crystal & space group & functional & lowest Γ-point phonon frequency excluding acoustic modes (imaginary reported as negative) [1/cm] \\
\hline
CSi3 & P-6m2 & DFT (PBEsol) & 67.13 \\
intermetallic V3Ag2 & I4/mmm & r2SCAN meta-GGA & 95.58 \\